Computed values

According to PBE0-D3(BJ)//ωB97X-D3(BJ), gas-phase negative ion formation via e⁻ + ZrClBr → ZrBr⁻ + Cl (remark: not checked against measurements) has a thermochemical threshold at 0 K of 4.27 eV. According to B2GP-PLYP-D3(BJ)//ωB97X-D3(BJ), electron ionization of gaseous Ru(NH2)2 with neutral loss of Ru(NH2) to leave NH2⁺ and 2 free electrons (remark: not checked against measurements; a ground state's spin is unsure) has a thermochemical threshold at 0 K of 14.25 eV. According to PBE0-D3(BJ)//ωB97X-D3(BJ), e + PO(OH)2 → OH + PO(OH)+ + 2e (dissociative ionization, gas phase) (remark: not checked against measurements) has a thermochemical threshold at 0 K of 13.29 eV. At the PBE0-D3(BJ)//ωB97X-D3(BJ) level, the N⁺ + C⁻ ion-pair channel in gas-phase electron–CN collisions (parent molecule: cyano radical) (remark: not checked against measurements) shows a thermochemical threshold at 0 K of 20.89 eV. According to CCSD(T)//ωB97X-D3(BJ), gas-phase negative ion formation via e⁻ + OsI3 → OsI2⁻ + I (remark: not checked against measurements) has a thermochemical threshold at 0 K of -0.84 eV. According to PBE0-D3(BJ)//ωB97X-D3(BJ), the process e⁻ + SiH(NH2)3 → SiH(NH2)2 + NH2⁻ (dissociative attachment, gas phase) (remark: not checked against measurements) has a thermochemical threshold at 0 K of 3.99 eV. According to ωB97M-V//ωB97X-D3(BJ), the gas-phase dissociative ionization e⁻ + SnMe(NH2) → SnMe + NH2⁺ + 2 e⁻ (remark: not checked against measurements) has a thermochemical threshold at 0 K of 14.34 eV. At the PBE0-D3(BJ)//ωB97X-D3(BJ) level, the gas-phase dissociative electron attachment e⁻ + PO2H → PO2⁻ + H (remark: not checked against measurements) shows a thermochemical threshold at 0 K of 0.07 eV. According to PBE0-D3(BJ)//ωB97X-D3(BJ), the gas-phase dissociative electron attachment e⁻ + TiH(NHMe)3 → Ti(NHMe)3 + H⁻ (remark: not checked against measurements) has a thermochemical threshold at 0 K of 2.02 eV. At the PBE0-D3(BJ)//ωB97X-D3(BJ) level, the reaction RuO2Cl2(g) + e⁻ → RuOCl2⁺(g) + O(g) + 2e⁻ (remark: not checked against measurements) shows a thermochemical threshold at 0 K of 13.36 eV. At the B2GP-PLYP-D3(BJ)//ωB97X-D3(BJ) level, the gas-phase dissociative electron attachment e⁻ + MgCl(NMe2) → MgCl⁻ + NMe2 (remark: not checked against measurements) shows a thermochemical threshold at 0 K of 1.35 eV. According to r2SCAN-D4//ωB97X-D3(BJ), the gas-phase dissociative electron attachment e⁻ + Zn(OSiMe3)2 → Zn(OSiMe3)⁻ + OSiMe3 (remark: not checked against measurements) has a thermochemical threshold at 0 K of 2.38 eV. According to r2SCAN-D4//ωB97X-D3(BJ), the gas-phase ion-pair formation e⁻ + Sc(NCO)3 → Sc(NCO)2⁺ + NCO⁻ + e⁻ (remark: not checked against measurements) has a thermochemical threshold at 0 K of 8.46 eV. At the PBE0-D3(BJ)//ωB97X-D3(BJ) level, the gas-phase dissociative ionization e⁻ + CuCl(PMe3) → CuCl⁺ + PMe3 + 2 e⁻ (remark: not checked against measurements) shows a thermochemical threshold at 0 K of 12.29 eV. At the B2GP-PLYP-D3(BJ)//ωB97X-D3(BJ) level, the gas-phase dissociative ionization e⁻ + GeCl2(NCMe) → GeCl(NCMe) + Cl⁺ + 2 e⁻ (NCMe: acetonitrile) (remark: not checked against measurements) shows a thermochemical threshold at 0 K of 16.89 eV. At the PBE0-D3(BJ)//ωB97X-D3(BJ) level, the gas-phase ion-pair formation e⁻ + InHEt2 → InHEt⁺ + C2H5⁻ + e⁻ (remark: not checked against measurements) shows a thermochemical threshold at 0 K of 8.84 eV. At the CCSD(T)//ωB97X-D3(BJ) level, the gas-phase DEA reaction CFClBrI + e⁻ → CFClI + Br⁻ (remark: not checked against measurements) shows a thermochemical threshold at 0 K of -0.79 eV. According to ωB97M-V//ωB97X-D3(BJ), the gas-phase dissociative ionization e⁻ + TiCpH3 → TiCpH2 + H⁺ + 2 e⁻ (remark: not checked against measurements; unsure, as CCSD(T) disagrees) has a thermochemical threshold at 0 K of 15.73 eV. At the PBE0-D3(BJ)//ωB97X-D3(BJ) level, dissociative electron ionisation of an isolated ReO2Br molecule giving neutral ReOBr, O⁺ and 2 outgoing electrons (remark: not checked against measurements) shows a thermochemical threshold at 0 K of 20.47 eV. According to ωB97M-V//ωB97X-D3(BJ), the gas-phase dissociative ionization e⁻ + TaCl4(dmae) → TaCl3(dmae)⁺ + Cl + 2 e⁻ (dmae: 2-dimethylaminoethoxo) (remark: not checked against measurements) has a thermochemical threshold at 0 K of 9.99 eV. According to B2GP-PLYP-D3(BJ)//ωB97X-D3(BJ), the gas-phase dissociative electron attachment e⁻ + AlBr3(PMe3) → AlBr2(PMe3)⁻ + Br (remark: not checked against measurements) has a thermochemical threshold at 0 K of 3.07 eV. At the r2SCAN-D4//ωB97X-D3(BJ) level, the gas-phase dissociative electron attachment e⁻ + NiCpH → NiCp⁻ + H (remark: not checked against measurements; a ground state's spin is unsure) shows a thermochemical threshold at 0 K of 2.23 eV. At the ωB97M-V//ωB97X-D3(BJ) level, the gas-phase DEA channel MoCl5(AsH3) + e⁻ → MoCl5⁻ + AsH3 (remark: not checked against measurements; far from the other functionals) shows a thermochemical threshold at 0 K of -3.98 eV. At the PBE0-D3(BJ)//ωB97X-D3(BJ) level, the gas-phase dissociative ionization e⁻ + GeH2MeCl → GeH2Me⁺ + Cl + 2 e⁻ (remark: not checked against measurements) shows a thermochemical threshold at 0 K of 11.53 eV.